According to r2SCAN meta-GGA, In5GaNAs5 in Cm has a Ga-site bond distance averaged over the first neighbor shell of 1.982 Å. According to r2SCAN meta-GGA, Ga8N4P2SbAs in Cm (remark: doubtful: the result may have an error that comes from the set-up or the analysis) has a Ga-site bond distance averaged over the first neighbor shell of 2.188 Å.